Computed values

compound & space group & system & theory & remark & result \\
\hline
BeZnS2 & I-42d & neutral Zn vacancy, 32-atom cell & TASK & - & total spin moment m$_s$ of the cell 2 μB; maximum local spin moment 0.313 μB \\
BaZrO3 & I4/mcm & Y substituting for Zr, 1 in 8 & r2SCAN+rVV10 & - & total spin moment m$_s$ of the cell 0.999 μB; maximum local spin moment 0.077 μB \\
K$_3$PtH$_5$ & No. 127 & Li atom occupying a Pt lattice site, on 1 of 4 sublattice sites & DFT (PBEsol) & - & total spin moment m$_s$ of the cell 0.999 μB; maximum local spin moment 0.094 μB \\
α-Ga2O3 & R-3c & Au substituting for Ga, 25% Au & MGGAC & - & total spin moment m$_s$ of the cell 2 μB; maximum local spin moment 0.984 μB \\
Hf2Zr2VN5 & R-3m & O substituting for N (next to 3 Hf and 3 Zr), 1 in 20 & HSE06 hybrid DFT & - & total spin moment m$_s$ of the cell 9.885 μB; maximum local spin moment 2.129 μB \\
LiH$_3$NI & No. 4 & neutral missing H atom (site 1 of 3), 24-atom supercell & r2SCAN+D3(BJ)-ATM & - & total spin moment m$_s$ of the cell 1 μB \\
beta-gallium sesquiselenide & - & Cu atom occupying a Ga lattice site (site 2 of 2), on 1 of 12 sublattice sites & DFT-LDA & - & total spin moment m$_s$ of the cell 0.001 μB; maximum local spin moment 0.000 μB \\
MgNi4O8 & R-3m & Ag substituting for Ni (site 2 of 2), 1 in 8 & WC & doubtful: the moment doesn't fit the electron count, so bands are partly filled on this k-mesh & total spin moment m$_s$ of the cell 2.065 μB; maximum local spin moment 1.568 μB \\
In$_2$Ga$_2$P$_3$As & No. 38 & Ti atom occupying an In lattice site, on 1 of 8 sublattice sites & r2SCAN+rVV10 & - & total spin moment m$_s$ of the cell 1 μB; maximum local spin moment 0.783 μB \\
beta-B$_3$Si & - & Rh atom occupying a Si lattice site (site 1 of 2), on 1 of 8 sublattice sites & r2SCAN+rVV10 & - & total spin moment m$_s$ of the cell 1 μB; maximum local spin moment 0.387 μB \\
Li2RaSiS4 & I-42m & neutral Ra vacancy, 32-atom cell & r2SCAN meta-GGA & - & total spin moment m$_s$ of the cell 1.926 μB; maximum local spin moment 0.129 μB \\
CdNiC$_2$O$_6$ & No. 148 & neutral missing C atom, 40-atom supercell & DFT (PBEsol) & - & total spin moment m$_s$ of the cell 7.917 μB; maximum local spin moment 1.612 μB \\
Cs$_2$MnCl$_6$ & No. 225 & neutral Mn interstitial, 36-atom supercell & HSE06 hybrid DFT & - & total spin moment m$_s$ of the cell 19 μB; maximum local spin moment 4.236 μB \\
Cs$_2$VBr$_6$ & No. 225 & Te atom occupying a Br lattice site, on 1 of 24 sublattice sites & r2SCAN+rVV10 & - & total spin moment m$_s$ of the cell 3 μB \\
InAl$_3$P$_2$As$_2$ & No. 156 & S atom occupying a P lattice site (next to 1 Al and 3 In), on 1 of 18 sublattice sites & DD-r2SCANH & doubtful & total spin moment m$_s$ of the cell 1 μB \\
Ca$_2$MnSnSe$_4$ & No. 10 & neutral missing Se atom (next to 3 Ca, 1 Mn and 2 Sn), 32-atom supercell & r2SCAN meta-GGA & - & total spin moment m$_s$ of the cell 20 μB; maximum local spin moment 4.629 μB \\